Calculated properties

surface reaction H$_{2}$O_ads → OH_ads + H_ads on Ru(0001) with 6.9 × 10¹⁴ cm⁻² of preadsorbed CH$_{3}$, in-plane cell area 1.02 nm² / harmonic transition-state theory on r2SCAN+rVV10//rev-vdW-DF2 (remark: the same calculation in rev-vdW-DF2 missed its lab check on clean surfaces' barriers; any barrier to entering the layer is left out) / log10 of the reactive sticking coefficient at 300 °C, neglecting site blocking by the layer: -2.8
pristine tungsten (110) substrate, surface W atom (bonded to 10 W, and to Al of the adsorbate; level with the adsorbate-free surface's top heavy atom; one of 3 alike) beside the adsorbed product of the step AlMe* → Al* + Me* (earlier: AlMe3 monomer dissociates at its bond to Me, then the fragment gives Me to the face), surface coverage 0.88 nm⁻² / r2SCAN ΔSCF on r2SCAN+rVV10 geometries (remark: its lab check passed, but had no case like this; the product may have lower forms) / W 4f7/2 BE (vs. E$_{F}$, one-point calibration to experiment): 30.96 eV / W 4f7/2 binding energy shift relative to the substrate peak: -0.43 eV / W 4f7/2 initial-state shift vs. the substrate line: -0.35 eV / W 4f7/2 XPS shift due to final-state effects, measured from the substrate's own peak: -0.08 eV
α-cristobalite SiO2(101) with 4.9 single silanols per nm², reaction O-Pd(acac)* + H2 → O-PdH* + Hacac (co-reactant's ligand exchange; following O-H* + Pd(acac)2 → O-Pd(acac)* + Hacac; the grafted Pd is bonded to one O and one OH of the surface), 1.63 nm² cell / r2SCAN+rVV10 / E$_{HOMO}$ (slab, vs. vacuum, before reaction): -5.84 eV / vacuum-referenced LUMO level of the slab prior to the reaction: -3.20 eV / transition-state shift in the cell's outward dipole with respect to the surface before the reaction step: -0.22 e Å / Hirshfeld net atomic charge of the reacting palladium in the activated complex: 0.57 e
amorphous In-Zn oxide (In:Zn = 1:1), O atom (bonded to 1 In and 3 Zn; 2.98 Å from the defect) at an O vacancy (charge +2; the missing O was bonded to 4 In; nearest metals In at 2.2 Å, In at 2.3 Å, In at 2.4 Å, In at 2.8 Å and Zn at 3.2 Å) / r²SCAN (remark: not checked against measurements; a learned potential made the glass; without the cell's charged background, about 0.2 eV higher per unit of positive charge; with the core hole its sign may differ) / initial-state O 1s core-level binding energy shift relative to the O average in the defect-free film: 0.06 eV / initial-state ΔBE(O 1s) vs. the same atom without the defect: 0.31 eV
the reaction CH3CCH2N(CH3)CH3* → N(CH3)2* + CH3CCH2* on Al-terminated Ni2Al3(10-11) / RPBE//rev-vdW-DF2 / reaction barrier measured from the adsorbed reactant: 0.68 eV
ordered Ga$_{0.75}$Al$_{0.25}$P [P$\bar{4}$3m], Nb$_{Al}$ center, ordered alloy, at the chemical-potential limit that minimizes the defect formation energy, μ_Nb = -1.22 eV and μ_Al = -0.5 eV referenced to the elements / r2SCAN with HSE06 band edges (remark: the defect may not keep this charge in a larger cell; not checked against measurements) / E$_{f}$(q = -2, E$_{F}$ = E$_{VBM}$): 7.51 eV
amorphous In-Ga-Zn oxide (In:Ga:Zn = 10:1:1), O atom (bonded to 2 In and 1 Ga at 1.87 to 2.02 Å), defect-free, quenched sample 5 / HSE06 on r2SCAN geometries (remark: such values missed their lab check; a learned potential made the glass) / electric quadrupole coupling constant C_Q of the O-17 nucleus: 5.43 MHz
initially bare Mo(110), then modified (added Br: 7.2 per nm²), recoil ejection of MoBr from the surface, kick along the outward normal to the group MoBr as a whole with ligands that it shared with its neighbours, which has 10 Mo-Mo, 1 Mo-Br and 2 Br-Mo bonds to the surface and whose Mo lies 2.07 Å below the highest atom, 0.84 nm² cell at 0 K, one trajectory after a recoil of 11.04 eV / r2SCAN molecular dynamics / MoBr kinetic energy perpendicular to the surface at 15.76 fs: 9.86 eV / MoBr kinetic energy perpendicular to the surface at 32.77 fs: 7.38 eV / MoBr kinetic energy perpendicular to the surface at 51.35 fs: 5.39 eV / MoBr kinetic energy perpendicular to the surface at 71.94 fs: 4.22 eV / MoBr kinetic energy perpendicular to the surface at 99 fs: 3.04 eV / MoBr kinetic energy perpendicular to the surface at 128.31 fs: 2.12 eV
non-crystalline In-Zn oxide of metal composition In:Zn = 1:5, O atom (bonded to 3 In and 1 Zn; 3.78 Å from the defect) at interstitial H (charge +1; as a hydroxyl; nearest metals Zn at 2.3 Å, Zn at 2.4 Å, In at 2.5 Å, In at 2.7 Å and Zn at 2.9 Å) / r²SCAN (remark: such values missed their lab check; a learned potential made the glass) / electric quadrupole coupling constant C_Q of the O-17 nucleus: 2.49 MHz / quadrupolar asymmetry: 0.71
amorphous Si4O5N2, reaction Si-O + HCl → Si-Cl + H-O of one molecule with one Si-O bond, mean over 3 typical bonds / r2SCAN on r2SCAN+rVV10 geometries (remark: the same calculation in r2SCAN+rVV10 missed its lab check on reaction energies; a learned potential made the glass; many such bonds gave no path; at some sites the attacked bond doesn't fully break) / reaction energy ΔE referenced to the isolated molecule and the bare glass, negative if favorable: 1.63 eV
GeS$_{2}$ (amorphous), reaction Ge-S + NH3 → Ge-NH2 + H-S of one molecule with one Ge-S bond, reacted state of a reactive Ge–S bond of 2.42 Å, one chosen for a low product, attacked Ge bound to 2 S, leaving S bound to 2 Ge, angle 89° to the bond / r2SCAN+rVV10 (remark: a learned potential made the glass; other bonds change too; the search may have missed a lower form) / Ge–S distance for the scissile bond (attacked to departing atom): 4.26 Å / r(Ge_attacked–N_molecule): 2.04 Å / separation of the migrating hydrogen from the molecule-derived nitrogen: 4.23 Å / r(leaving S···transferred H): 1.35 Å
amorphous Si$_{2}$N$_{2}$O surface bearing 1.7 NH$_{2}$ groups, 3.4 OH groups and 3.4 NH groups per square nanometer, etch step (*NH)(*O)SiF2 + HCl(g) → (*NH)SiClF2 + *OH (HCl breaking the Si-O back bond; once the site has reacted with 1 HF), at the Si whose 1.62 Å bond ruptures, initially bound to F at 1.58 and 1.60 Å, O at 1.62 Å and N at 1.68 Å, lateral cell area 1.18 nm² / rev-vdW-DF2//r2SCAN+rVV10 (remark: not checked against measurements; one patch of a glass that a learned potential made; one site of one small amorphous model; the surface is metastable, as it has a lower form) / reaction energy from separated reactants to product at the most favorable site found: -0.28 eV
argutite (germanium dioxide), Tc$_{Ge}$ center, charge +1, spin 1, about C2h symmetry, nucleus: Ge with 6 O at 1.85 to 1.91 Å, 2.93 Å from the atom with the most spin, mean of 2 alike / r2SCAN on HSE06 geometries (remark: the ground state is unsure) / nuclear quadrupole coupling constant C$_{Q}$ of ⁷³Ge: 14.4 MHz / net spin within the atom's Voronoi cell: 0.015 electrons
clean (0001) surface of β-Si$_{3}$N$_{4}$, Ta atom (bonded to 4 N and H, and to N of the surface) of intact adsorbed Ta(NtBu)(NEt2)3, surface coverage 0.67 nm⁻² / r2SCAN ΔSCF on r2SCAN+rVV10 geometries (remark: not checked against measurements; the surface is metastable, as it has a lower form; less sure for a transition metal in a compound) / core-level Ta 4f7/2 binding-energy shift (relative to Ta bonded to 4 N in gaseous Ta(NtBu)(NEt2)3): 1.80 eV / initial-state part of the Ta 4f7/2 shift (relative to Ta bonded to 4 N in gaseous Ta(NtBu)(NEt2)3): 2.83 eV / final-state (screening) part of the Ta 4f7/2 shift (relative to Ta bonded to 4 N in gaseous Ta(NtBu)(NEt2)3): -1.03 eV
aqueous Si(OH)3-C6H5, before any attack on the bond shown by the dash / B3LYP-D4/C-PCM / Si-C bond distance (bond to the leaving group): 1.850 Å
Br$_{2}$-driven aqueous oxidation of Si-H in the Si(OSiH$_{3}$)$_{3}$-H model cluster of native silicon oxide, 3 extra explicit waters, c(etchant) = 1 mol/L, oxidation in one step / ωB97M-V/C-PCM//B3LYP-D4 (remark: this method missed its lab check) / largest free energy barrier at 25 °C measured from the reactants or any preceding minimum: 67.1 kJ mol⁻¹ / log10 of the reaction rate per bond in 1/s from the Eyring equation at 25 °C with 1 M etchant: 1.0
antipolar orthorhombic (Pbca) HfO2 with Ca on 6.25% of the cation sites and compensating vacancies on 3.12% of the O sites, clamped to the polar phase's (111) plane at -2% biaxial strain, in its own lowest orientation, one quasi-random Hf30Ca2O62 cell / r²SCAN (remark: not checked against measurements) / energy difference from the polar Pca2_1 film, E − E$_{film}$(Pca2_1): -24.7 meV per formula unit
sublimation 1/2 Zr2(C7H17N2O)2(OEt)6(s) → ZrC13H32N2O4(g) (C7H17N2O has SMILES CN(C)CC([O-])CN(C)C), molecular crystal, SG P$\bar{1}$, 2 f.u./primitive cell, hypothetical packing from the Ti analog, disordered structure modeled as ordered / rev-vdW-DF2 (remark: this method missed its lab check on differences between like compounds; this functional's sublimation energies depend on the pseudopotentials) / sublimation energy at 0 K without ZPE: 174.5 kJ mol⁻¹ / subl. enthalpy (298 K, ΔE$_{static}$ − 2RT approximation): 169.5 kJ mol⁻¹
the reaction Rh(MeCp)(chd)* → Rh(cyclo[C(CH2)CHCHCHCH])(chd)* + H* on Rh(111) precovered with 1.3 (MeCp) per nm², 1.57 nm² cell, chd: 1,3-cyclohexadiene / optB88-vdW//rev-vdW-DF2 (remark: the same calculation in rev-vdW-DF2 missed its lab check on clean surfaces' barriers) / reaction barrier measured from the adsorbed reactant: 0.54 eV / ΔE$_{TS}$ relative to the clean surface (gas-phase reference for both): 0.33 eV
α-alumina [R$\bar{3}$c], Zn$_{Al}$-Y$_{Al}$ complex, charge 0, spin 1/2, about C1 symmetry, nucleus: O with 2 Al at 1.83 to 1.90 Å, 1 Zn at 2.05 Å and 1 Y at 2.10 Å, 2.3 Å from the atom with the most spin / HSE06 / principal component of A(¹⁷O) with the smallest absolute value: -12.5 MHz / oxygen-17 hyperfine interaction tensor eigenvalue with the middle absolute value: -13.0 MHz / principal component of A(¹⁷O) with the largest absolute value: -103 MHz / core-polarization contribution to the ¹⁷O isotropic hyperfine coupling constant: 24.9 MHz
scandium-doped HfO$_{2}$ in the polar Pca2_1 phase, Sc on 6.25% of cation sites with compensating V_O on 1.56% of O sites, +2% biaxial strain relative to the polar phase's (111) plane, lowest-energy orientation for this phase, one Hf$_{30}$Sc$_{2}$O$_{63}$ SQS cell / HSE06 on r2SCAN+rVV10 geometries (remark: not checked against measurements) / shift of the highest occupied level from its position in the polar Pca2_1 film, using anion alignment: 0.00 eV / conduction band minimum relative to that of the polar Pca21 film (aligned at the anions): 0.00 eV
monoclinic zirconia, Sc$_{Zr}$-Cl$_{O}$ complex, charge +1, spin 1/2, on the O site with 3 Zr at a mean 2.09 Å, about C1 symmetry, nucleus: Zr with 7 O at 2.04 to 2.27 Å, 2.18 Å from the atom with the most spin / HSE06 (remark: this charge is never the stable one; the isotropic part is numerically unsure by about 3 MHz; the isotropic part lacks core polarization) / isotropic component of the ⁹¹Zr hyperfine tensor: 8.98 MHz
ZrSiO$_{4}$ (zirconium silicate) [I4$_{1}$/amd], Va$_{O}$ center, M$_{tot}$ = 0 μ_B at q = 0, M$_{tot}$ = 1 μ_B at q = -1 / HSE06 (remark: such energies were too low in their lab check) / optical ionization energy (vertical) for electron detrapping from charge -1: 1.41 eV / E$_{em}$ for hole capture at q = -1 (vertical, if radiative): 5.05 eV
wurtzite aluminum nitride [P6$_{3}$mc], Ti$_{Al}$-Ge$_{Al}$ complex, charge +1, spin 1/2, about Cs symmetry, nucleus: Al with 4 N at 1.85 to 1.94 Å, 3.19 Å from the atom with the most spin, mean of 2 alike / DD-PBE0 on HSE06 geometries (remark: the isotropic part lacks core polarization) / ²⁷Al isotropic hyperfine coupling constant: 4.74 MHz / ²⁷Al anisotropic hyperfine constant b (A∥ = a + 2b): 0.60 MHz
Cl-terminated Si(100)-(2×1) (one Cl per dimer atom), band of the Si-Cl stretch of Cl bonded to Si (the higher in wavenumber of 2 such; one mode per cell), in-plane cell area of 1.2 nm² / PBEsol (remark: not checked against measurements; rough, from few k-points) / per-cell infrared absorption intensity summed over x and y in the surface plane: 0.0 km/mol
pristine tantalum (110) substrate, surface Ta atom (bonded to 10 Ta, and to O of the adsorbate; level with the adsorbate-free surface's top heavy atom; one of 4 alike) beside intact adsorbed Mo(CO)6, surface coverage 0.81 nm⁻² / RPBE ΔSCF on r2SCAN+rVV10 geometries (remark: its lab check passed, but had no case like this) / Ta 4f7/2 BE (vs. E$_{F}$, one-point calibration to experiment): 22.14 eV / Ta 4f7/2 binding energy shift relative to the substrate peak: 0.58 eV
TiN (titanium nitride) [Fm$\bar{3}$m], close-packed A-type step (square microfacet) on the Ti-terminated (111) surface, single-height step on vicinal (335) with 9.5 Å wide terraces, no reconstruction, PBEsol lowest-energy edge at midpoint chemical potentials, minimum coordination number 3 at N, 1.3 extra N atoms per repeat unit with respect to the bulk and terraces / PBEsol (remark: the same calculation in r2SCAN+rVV10 missed its lab check; the unreconstructed terrace may be unstable against steps) / step formation energy per period at chemical potentials midway between the elemental limits: -623 meV / step formation energy β per unit length (chemical potentials halfway between the elemental limits): -209.1 meV/Å / step formation energy per period in the Ti-rich limit (μ_Ti of pure Ti): 1969 meV / step formation energy per period in the N-rich limit (μ_N of pure N): -3214 meV
(111)-oriented germanium in which every top surface atom carries one H atom, etch step (*Ge)GeH3 + HF(g) → *GeH + GeH3F(g) (HF breaking the last Ge-Ge back bond), simulation cell of 1.25 nm² / transition-state theory on HSE06-D3(BJ)//r2SCAN+rVV10 with a CCSD(T) cluster correction (remark: r2SCAN+rVV10 missed its lab check on barriers) / log10 of the forward rate per vacant site (s⁻¹) from the gas at a reactant partial pressure of 1 Torr and 25 °C: -30.0 / log10 of the forward rate per vacant site (s⁻¹) from the gas at a reactant partial pressure of 1 Torr and 250 °C: -16.0 / log10 of the forward rate per vacant site (s⁻¹) from the gas at a reactant partial pressure of 1 Torr and 600 °C: -8.5 / log10 of the rate constant in s⁻¹ for reaction from the adsorbed state at 25 °C: -22.7
gas-phase silylation reaction Ta(CH$_{3}$O)$_{5}$ + Si$_{2}$H$_{6}$ → Ta(CH$_{3}$O)$_{4}$(SiH$_{3}$) + SiH$_{3}$OCH$_{3}$ / ωB97X-D3(BJ) / change in entropy from reactants to products at 298 K and 1 bar: 15.3 J/(mol K) / zero-point energy correction to the reaction enthalpy: 2.6 kJ mol⁻¹
transgranular (lattice) diffusion of B in fcc Cu / RPBE (remark: the same calculation in r2SCAN missed its lab check) / energy difference between substitutional B and the most stable state of B there: 0.42 eV / relative energy of interstitial B, referenced to the most stable B state there: 0.00 eV
C (carbon) [Fd$\bar{3}$m], Mg$_{C}$-Ge$_{C}$ complex, M$_{tot}$ = 0 μ_B at q = 0, M$_{tot}$ = 1 μ_B at q = -1 / HSE06 + one-dimensional multiphonon theory (remark: it has rearranged away from the named sites; the carrier changes its orbital on the way; from an extrapolated curve; such values missed their lab check badly, and real capture can be far faster) / σ$_{n}$(T = 300 K) for direct multiphonon capture of an electron at a defect of charge 0: 1.9e-17 cm² / σ$_{n}$(T = 150 K) for direct multiphonon capture of an electron at a defect of charge 0: 6e-18 cm² / σ$_{n}$(T = 450 K) for direct multiphonon capture of an electron at a defect of charge 0: 5.6e-17 cm² / direct multiphonon electron capture coefficient at 300 K for the defect in charge state 0: 3.1e-10 cm³/s / E$_{a}$ of the electron capture cross section around 300 K, defect initially in charge state 0: 0.07 eV
solid W(C5H8N2)(CO)5 (C5H8N2 has SMILES Cn1[c-][n+](C)cc1), molecular crystal, space group Cc, 4 formula units per primitive cell, hypothetical packing copied from the Cr analogue / rev-vdW-DF2 (remark: this method missed its lab check on differences between like compounds) / ΔE$_{ZPE}$ (gas minus crystal): -4.8 kJ mol⁻¹